First-principles data

r2SCAN+U gives orthorhombic NiFeGaO4 (#74) a mean phonon frequency (Ni) of 248 cm-1, a mean phonon frequency (Fe) of 271 cm-1, a mean phonon frequency (Ga) of 233 cm-1 and a mean phonon frequency (O) of 462 cm-1.